Within DFT-PBEsol, the band of the O-H stretch of OH bonded to Mg and Si (one mode per cell) at the reacting site after the step O-SiMe3* + MgCp2 → O-Mg(C5H5)* + Si(C5H5)Me3 (earlier: SiMe3(NMe2) binds at O-H and loses NMe2 as HNMe2) on (101) surface of α-cristobalite SiO2 with 4.9 Q³ silanols/nm² (1.6 nm² cell) (remark: the product may have lower forms) is found to have a mean length of the stretching bonds of 0.976 Å.
A Ga atom (bonded to 4 O; 3.21 Å from the defect) at an O vacancy holding two H (charge +2; as one H on metal and a hydroxyl; the missing O was bonded to 1 In, 1 Ga and 1 Zn; nearest metals Ga at 1.7 Å, In at 2.3 Å, Zn at 2.4 Å, In at 3.3 Å and Zn at 3.4 Å) in amorphous In-Ga-Zn oxide (In:Ga:Zn = 2:1:2) was studied in DFT-r2SCAN (remark: such values missed their lab check; a learned potential made the glass), where its quadrupole coupling C_Q of ⁷¹Ga equals -14.0 MHz and its field-gradient asymmetry η equals 0.34.
The band of the bend of GeH bonded to three Ge (2 modes per cell) beside the reacting site before the step PH3(g) → PH2* + H* (at two bonded surface atoms (bare Ge and bare Ge)) on otherwise H-covered Ge(110) (1.4 nm² cell) was studied in r2SCAN+rVV10, where its harmonic wavenumber of the band's lowest mode equals 566 cm-1 and its harmonic wavenumber of the band's highest mode equals 580 cm-1.
Within rev-vdW-DF2, the reaction CHC* → C2* + H* on Al/Ru-terminated RuAl(110) (remark: this method missed its lab check) is found to have an activation barrier from the adsorbed reactant of 1.20 eV.
Within DFT-r2SCAN, a Ga atom (bonded to 4 O; 3.21 Å from the defect) at an O vacancy (charge +2; the missing O was bonded to 1 Ga and 2 Zn; nearest metals Zn at 1.9 Å, Ga at 2.2 Å, Zn at 2.6 Å, Ga at 3.2 Å and Ga at 3.9 Å) in amorphous Ga-Zn-O with Ga:Zn = 1:2 (remark: such values missed their lab check; a learned potential made the glass; includes a lasting rearrangement of the glass) is found to have a quadrupole coupling C_Q of ⁷¹Ga of -18.1 MHz and a field-gradient asymmetry η of 0.33.
Within r2SCAN+rVV10, Au on Sb's site in stibnite Sb2S3 [Pnma] (on the 4c site with 6 S neighbours at a mean 2.84 Å) is found to have a distance from the Au atom to its nearest neighbour, S (charge +2) of 2.37 Å, a displacement of the Au atom from the lattice site (charge +2) of 1.01 Å, a distance from the Au atom to its nearest neighbour, S (charge 0) of 2.37 Å, a displacement of the Au atom from the lattice site (charge 0) of 0.91 Å, a distance from the Au atom to its nearest neighbour, S (charge -2) of 2.35 Å and a displacement of the Au atom from the lattice site (charge -2) of 1.51 Å.
Ru on Zr's site in ZrSiO4 [I41/amd] was studied in DFT-HSE06, where its distance from the Ru atom to its nearest neighbour, O (charge -1) equals 2.19 Å, its displacement of the Ru atom from the lattice site (charge -1) equals 0.00 Å, its distance from the Ru atom to its nearest neighbour, O (charge -2) equals 2.24 Å, its displacement of the Ru atom from the lattice site (charge -2) equals 0.00 Å, its distance from the Ru atom to its nearest neighbour, O (charge -4) equals 2.09 Å and its displacement of the Ru atom from the lattice site (charge -4) equals 0.75 Å.
Within r2SCAN+rVV10, (Ba, Hf) co-substituted perovskite SrTiO3 (2 Ba on Sr sites and 2 Hf on Ti sites per 8 formula units) (one quasi-random cell, stress-free, space group Cc) (remark: not checked against measurements) is found to have a mean bond length of Hf of 2.055 Å, a shortest bond of Hf of 2.020 Å, an effective coordination number of Hf of 6, a largest displacement of Hf from its ideal site of 0.03 Å and a largest displacement of O from its ideal site of 0.37 Å.